We ran DFT-PBEsol on perovskite SrTiO3 with 1 Zr for Ti in 4 formula units ((001) film at -3% biaxial strain, space group P4, pseudocubic axes a ≤ b) (remark: the same calculation in PBEsol on the r2SCAN+rVV10 structure missed its lab check; for one orientation of the dopants) and found that its optical dielectric constant along the a axis is 5.74, its clamped-ion permittivity along the b axis is 5.74 and its ε^∞_cc is 5.34. When the layered Ruddlesden-Popper perovskite Ba3Zr2O7 ((001) film at +2% biaxial strain, space group Cmcm, the ideal Ruddlesden-Popper cell's axes a ≤ b) is calculated with DFT-PBEsol (remark: the same calculation in PBEsol on the r2SCAN+rVV10 structure missed its lab check), the optical dielectric constant along the a axis is 4.64, the clamped-ion permittivity along the b axis is 4.64 and the ε^∞_cc is 4.72.